{"compound": "Ge2Sn3Si2C", "space_group": "Amm2, orthorhombic", "method": "HSE06", "remark": "doubtful: the cell and its end members may not have kept one structure", "energy of mixing from Ge2Si5C and Ge2Sn5C in the Amm2 structure [meV/atom]": 154.3}